First-principles data

Task: estimate the r2SCAN result for Heusler InMgPd$_2$.
Answer: Pd 4d contribution to N(E$_F$) in states per eV per Pd atom 0.23, In 5s contribution to N(E$_F$) in states per eV per In atom 0.081 and In 5p contribution to N(E$_F$) in states per eV per In atom 0.57

Q: What does r2SCAN give for Nb$_3$PtTa$_6$ [P2$_1$/m]?
A: The Ta 5d contribution to N(E$_F$) in states per eV per Ta atom is 0.82, the Nb 4d contribution to N(E$_F$) in states per eV per Nb atom is 0.86 and the Pt 5d contribution to N(E$_F$) in states per eV per Pt atom is 0.30.

Task: estimate the r2SCAN result for Ag$_3$PtSn$_4$Sr$_2$ [P$\bar{4}$m2].
Answer: Sr 4d contribution to N(E$_F$) in states per eV per Sr atom 0.44, Pt 5d contribution to N(E$_F$) in states per eV per Pt atom 0.40, Ag 4d contribution to N(E$_F$) in states per eV per Ag atom 0.071, Sn 5s contribution to N(E$_F$) in states per eV per Sn atom 0.068 and Sn 5p contribution to N(E$_F$) in states per eV per Sn atom 0.54

Task: estimate the r2SCAN result for ScZrIrPt [F-43m].
Answer: Sc 3d contribution to N(E$_F$) in states per eV per Sc atom 0.48, Zr 4d contribution to N(E$_F$) in states per eV per Zr atom 0.82, Ir 5d contribution to N(E$_F$) in states per eV per Ir atom 0.51 and Pt 5d contribution to N(E$_F$) in states per eV per Pt atom 0.38

Q: What does r2SCAN give for NSc$_2$Sn$_2$Ti$_2$ [I4/mmm]?
A: The Sc 3d contribution to N(E$_F$) in states per eV per Sc atom is 1.05, the Ti 3d contribution to N(E$_F$) in states per eV per Ti atom is 1.05, the Sn 5s contribution to N(E$_F$) in states per eV per Sn atom is 0.003, the Sn 5p contribution to N(E$_F$) in states per eV per Sn atom is 0.13 and the N 2p contribution to N(E$_F$) in states per eV per N atom is 0.058.

Task: estimate the r²SCAN+rVV10 result for PdSnBi [F-43m].
Answer: Pd 4d contribution to N(E$_F$) in states per eV per Pd atom 0.28, Sn 5s contribution to N(E$_F$) in states per eV per Sn atom 0.17, Sn 5p contribution to N(E$_F$) in states per eV per Sn atom 0.66, Bi 6s contribution to N(E$_F$) in states per eV per Bi atom 0.13 and Bi 6p contribution to N(E$_F$) in states per eV per Bi atom 0.56

Q: What does r2SCAN give for SnY$_5$Zn$_2$ [I4/mcm]?
A: The Y 4d contribution to N(E$_F$) in states per eV per Y atom is 0.66, the Zn 3d contribution to N(E$_F$) in states per eV per Zn atom is 0.008, the Sn 5s contribution to N(E$_F$) in states per eV per Sn atom is 0.004 and the Sn 5p contribution to N(E$_F$) in states per eV per Sn atom is 0.18.

Q: What does r2SCAN give for CrFe$_2$Rh$_2$ [C2/c]?
A: The Cr 3d contribution to N(E$_F$) in states per eV per Cr atom is 0.52, the Fe 3d contribution to N(E$_F$) in states per eV per Fe atom is 0.67 and the Rh 4d contribution to N(E$_F$) in states per eV per Rh atom is 0.39.

Q: What does r2SCAN give for Nb$_3$Ti$_2$Zn$_3$ [Pmmm]?
A: The Ti 3d contribution to N(E$_F$) in states per eV per Ti atom is 0.99, the Nb 4d contribution to N(E$_F$) in states per eV per Nb atom is 0.78 and the Zn 3d contribution to N(E$_F$) in states per eV per Zn atom is 0.015.

Q: What does r2SCAN give for As$_2$Ni$_2$PaTh [P$\bar{3}$m1]?
A: The As 4p contribution to N(E$_F$) in states per eV per As atom is 0.078.

Q: What does r2SCAN give for Ti4NbRh5 [P4/mmm]?
A: The Ti 3d contribution to N(E$_F$) in states per eV per Ti atom is 0.89, the Nb 4d contribution to N(E$_F$) in states per eV per Nb atom is 0.68 and the Rh 4d contribution to N(E$_F$) in states per eV per Rh atom is 0.33.

Q: What does r2SCAN give for Mo$_3$Ta$_4$Ti$_4$ [C2/m]?
A: The Ti 3d contribution to N(E$_F$) in states per eV per Ti atom is 1.14, the Ta 5d contribution to N(E$_F$) in states per eV per Ta atom is 0.79 and the Mo 4d contribution to N(E$_F$) in states per eV per Mo atom is 0.44.

Q: What does r2SCAN give for Pt$_4$Si$_4$Sr [I4/m]?
A: The Sr 4d contribution to N(E$_F$) in states per eV per Sr atom is 0.45, the Pt 5d contribution to N(E$_F$) in states per eV per Pt atom is 0.074 and the Si 3p contribution to N(E$_F$) in states per eV per Si atom is 0.14.

Q: What does r²SCAN+U give for CoMn4O8 [C2/m]?
A: The Co 3d contribution to N(E$_F$) in states per eV per Co atom is 0.001, the Mn 3d contribution to N(E$_F$) in states per eV per Mn atom is 0.028 and the O 2p contribution to N(E$_F$) in states per eV per O atom is 0.012.

Task: estimate the r2SCAN result for BaGa$_2$Ir$_2$ [I4/mmm].
Answer: Ba 5d contribution to N(E$_F$) in states per eV per Ba atom 0.20, Ir 5d contribution to N(E$_F$) in states per eV per Ir atom 0.15, Ga 4s contribution to N(E$_F$) in states per eV per Ga atom 0.037 and Ga 4p contribution to N(E$_F$) in states per eV per Ga atom 0.21

Task: estimate the r2SCAN result for YNiRuSi2 [I-4m2].
Answer: Y 4d contribution to N(E$_F$) in states per eV per Y atom 0.62, Ni 3d contribution to N(E$_F$) in states per eV per Ni atom 0.41, Ru 4d contribution to N(E$_F$) in states per eV per Ru atom 0.65 and Si 3p contribution to N(E$_F$) in states per eV per Si atom 0.22

Task: estimate the r²SCAN+rVV10 result for Ba$_3$Bi$_2$F [Cmcm].
Answer: Ba 5d contribution to N(E$_F$) in states per eV per Ba atom 0.11, Bi 6s contribution to N(E$_F$) in states per eV per Bi atom 0.007, Bi 6p contribution to N(E$_F$) in states per eV per Bi atom 0.53 and F 2p contribution to N(E$_F$) in states per eV per F atom 0.005

Task: estimate the r2SCAN result for Sb$_3$VY [Pbcm].
Answer: Y 4d contribution to N(E$_F$) in states per eV per Y atom 0.20, V 3d contribution to N(E$_F$) in states per eV per V atom 0.73, Sb 5s contribution to N(E$_F$) in states per eV per Sb atom 0.024 and Sb 5p contribution to N(E$_F$) in states per eV per Sb atom 0.22

Task: estimate the r2SCAN result for AuCa$_3$Ga$_3$Sn$_2$ [P$\bar{6}$2m].
Answer: Ca 3d contribution to N(E$_F$) in states per eV per Ca atom 0.14, Au 5d contribution to N(E$_F$) in states per eV per Au atom 0.065, Ga 4s contribution to N(E$_F$) in states per eV per Ga atom 0.073, Ga 4p contribution to N(E$_F$) in states per eV per Ga atom 0.16, Sn 5s contribution to N(E$_F$) in states per eV per Sn atom 0.027 and Sn 5p contribution to N(E$_F$) in states per eV per Sn atom 0.19

Task: estimate the r2SCAN result for InPt$_4$Si$_3$Y$_2$ [P$\bar{4}$m2].
Answer: Y 4d contribution to N(E$_F$) in states per eV per Y atom 0.68, Pt 5d contribution to N(E$_F$) in states per eV per Pt atom 0.37, In 5s contribution to N(E$_F$) in states per eV per In atom 0.041, In 5p contribution to N(E$_F$) in states per eV per In atom 0.30 and Si 3p contribution to N(E$_F$) in states per eV per Si atom 0.37

Q: What does r2SCAN give for GeHf$_2$Nb [P4/mmm]?
A: The Hf 5d contribution to N(E$_F$) in states per eV per Hf atom is 0.76, the Nb 4d contribution to N(E$_F$) in states per eV per Nb atom is 0.95, the Ge 4s contribution to N(E$_F$) in states per eV per Ge atom is 0.016 and the Ge 4p contribution to N(E$_F$) in states per eV per Ge atom is 0.28.

Q: What does r2SCAN give for CaGeIrZn [R3m]?
A: The Ca 3d contribution to N(E$_F$) in states per eV per Ca atom is 0.28, the Ir 5d contribution to N(E$_F$) in states per eV per Ir atom is 0.42, the Zn 3d contribution to N(E$_F$) in states per eV per Zn atom is 0.011, the Ge 4s contribution to N(E$_F$) in states per eV per Ge atom is 0.024 and the Ge 4p contribution to N(E$_F$) in states per eV per Ge atom is 0.39.

Q: What does r2SCAN give for B$_2$Rh$_5$Sc$_2$Sn [P4/mbm]?
A: The Sc 3d contribution to N(E$_F$) in states per eV per Sc atom is 0.21, the Rh 4d contribution to N(E$_F$) in states per eV per Rh atom is 0.20, the Sn 5s contribution to N(E$_F$) in states per eV per Sn atom is 0.036, the Sn 5p contribution to N(E$_F$) in states per eV per Sn atom is 0.097 and the B 2p contribution to N(E$_F$) in states per eV per B atom is 0.11.

Q: What does r2SCAN give for Au$_6$BiPd$_2$ [C2/m]?
A: The Pd 4d contribution to N(E$_F$) in states per eV per Pd atom is 0.30, the Au 5d contribution to N(E$_F$) in states per eV per Au atom is 0.086, the Bi 6s contribution to N(E$_F$) in states per eV per Bi atom is 0.057 and the Bi 6p contribution to N(E$_F$) in states per eV per Bi atom is 0.47.